Calculated properties

According to r²SCAN, ordered MgSn0.75Ge0.25As2 (P1) (remark: doubtful: two programs disagree under PBEsol) has a ΔE_f of -0.40 eV atom⁻¹.

At the HSE06 level, Pt4CuAgGa2 (Cmmm) shows a ΔE_f of -0.53 eV atom⁻¹.

According to r²SCAN, Ag2P2O7 (C2/m) has a ΔE_f of -1.55 eV atom⁻¹.

At the SevenNet-l3i5 (machine-learned potential) level, YRu2B2 (I4/mmm) shows a ΔE_f of -0.51 eV atom⁻¹.

At the SOGGA11 level, HfMoSi2C4 (P3m1) shows a ΔE_f of -0.10 eV atom⁻¹.

At the PBEsol level, Sn2MnTe4 (C2/m) shows a ΔE_f of -0.15 eV atom⁻¹.

At the MACE-MPA-0 (machine-learned potential) level, LaIrGe (P63/mmc) shows a ΔE_f of -0.82 eV atom⁻¹.

At the HSE06 level, Cs2KYCl6 (Fm-3m) (remark: doubtful: it includes the strain energy of another functional's geometry) shows a ΔE_f of -2.31 eV atom⁻¹.

At the r²SCAN level, Sc2SnSe4 (Fd-3m) shows a ΔE_f of -1.46 eV atom⁻¹.

At the r²SCAN level, AuPdIn2 (Pm) shows a ΔE_f of -0.37 eV atom⁻¹.

According to LDA, In3Ga2P3Sb2 (R3m) (remark: doubtful: it includes the strain energy of another functional's geometry) has a ΔE_f of -0.10 eV atom⁻¹.

At the r²SCAN level, Cs2SrZn2S4 (C2/m) shows a ΔE_f of -1.49 eV atom⁻¹.

At the r²SCAN level, AgCa2GaTe4 (I-42m) shows a ΔE_f of -0.93 eV atom⁻¹.

According to RPA@r²SCAN, Sc3N2 (R-3m) has a ΔE_f of -1.62 eV atom⁻¹.

At the SevenNet-l3i5 (machine-learned potential) level, ordered LaMo0.5W0.5N3 (Pm) (remark: doubtful) shows a ΔE_f of -1.01 eV atom⁻¹.

According to HSE06, Ti2V2W3 (R-3m) has a ΔE_f of 0.00 eV atom⁻¹.

At the MACE-MPA-0 (machine-learned potential) level, TiGeO4 (C2221) shows a ΔE_f of -2.48 eV atom⁻¹.

According to GAM, BeCdHg2Te4 (I-4) has a ΔE_f of -0.06 eV atom⁻¹.

According to LDA, Al5N4As (Imm2) (remark: doubtful: it includes the strain energy of another functional's geometry) has a ΔE_f of -1.42 eV atom⁻¹.

In the lab, TiS2 (hexagonal, P-3m1) shows a formation enthalpy of -407.1 kJ/mol (298 K). According to vdW-DF2, spinel titanium disulphide has a ΔE_f of -1.47 eV atom⁻¹.

At the WC level, ordered Mg0.25Zn0.75Te (R3m) (remark: doubtful: it includes the strain energy of another functional's geometry) shows a ΔE_f of -0.48 eV atom⁻¹.

At the MACE-MPA-0 (machine-learned potential) level, Sr5Mg (P-62m) shows a ΔE_f of 0.05 eV atom⁻¹.

At the rVV10 level, ScGeTe3 (P-31m) shows a ΔE_f of -0.63 eV atom⁻¹.

According to r²SCAN, silver zinc phosphate (I-4) has a ΔE_f of -1.79 eV atom⁻¹.

According to SG4, Pb3Ge3S2Se2Te2 (Cm) has a ΔE_f of -0.28 eV atom⁻¹.

At the r²SCAN+SOC level, ZrTiRu (I4mm) shows a ΔE_f of -0.47 eV atom⁻¹.

According to r²SCAN, K2SnCl2I4 (C2/m) has a ΔE_f of -1.32 eV atom⁻¹.

At the PET-OMAD-S (machine-learned potential) level, Ca3HfZr2Bi6 (C2/m) shows a ΔE_f of -0.57 eV atom⁻¹.

At the LDA level, LiHBrI (Pm) (remark: doubtful: it includes the strain energy of another functional's geometry) shows a ΔE_f of -0.92 eV atom⁻¹.

According to HSE06, ZnIn2GeN4 (I-42m) has a ΔE_f of -0.05 eV atom⁻¹.

According to r²SCAN+rVV10, YHfNi4Ga2 (P-6m2) has a ΔE_f of -0.57 eV atom⁻¹.

At the BLYP level, Hf2BSe MAX phase shows a ΔE_f of -1.02 eV atom⁻¹.